Simulation summary

r²SCAN predicts that InHf2C [R3m] has a resistivity–mean free path product in the basal plane of 16.15 10⁻¹⁶ Ω m² and a ρλ figure of merit for c-axis transport of 180.7 10⁻¹⁶ Ω m².

BLYP gives GeZr2O6 [Cm] (remark: doubtful) a hole conductivity effective mass (directional harmonic mean) of 2.686 m₀.

PBEsol gives RuTaLiGe [F-43m] (on the lattice of LiTaRuSn) a theoretical band gap of 0.70 eV.

PET-OMat-S (machine-learned potential) gives MnTa3 [Cmmm] a lowest Γ-point phonon frequency excluding acoustic modes (imaginary reported as negative) of 75.36 1/cm.

PET-MAD-S 1.6 (machine-learned potential) predicts that SnPbMg2S4 [P2/m] has an incompressibility of 63 GPa.

PBEsol predicts that LiVI3 [P63/mmc] (remark: not the ground state) has a volume per atom of 33.9 Å³/atom.

r2SCAN+rVV10+SOC predicts that Sn3Rh3Zr3Li2Na [Imm2] (at 12 GPa) has a volume per atom of 15.7 Å³/atom.

optB86b-vdW gives GaTlSSe [C2/m] (+1.5% uniaxial strain along [100]) a theoretical band gap of 0.36 eV.